{"formula": "an O vacancy with added N near the interface of amorphous HfO2 on amorphous SiO2", "case": "5.5 Å into the amorphous HfO2 from interface 1", "xc": "r²SCAN", "remark": "one site in one model; a metastable level in HSE06; the defect moves or rebonds away from this site; includes a wider rearrangement of the stack; an unsure charge correction; the same calculation in HSE06 missed its lab check", "ε(+4/+3) − E_VBM, a-HfO2 [eV]": 1.75, "ε(+3/+2) − E_VBM, a-HfO2 [eV]": 1.33}
{"formula": "interstitial O atom in the vicinity of the a-HfO2/a-Al2O3 interface", "case": "interface 2, 3.2 Å into a-HfO2, bonds to 1 Al + 1 Hf + 1 O (q = +2) and to 1 Al + 2 Hf (q = -2)", "xc": "HISS", "remark": "one site in one model; its depth differs with its charge; the same calculation in HSE06 missed its lab check", "ε(0/-2) − E_VBM, a-HfO2 [eV]": 2.38}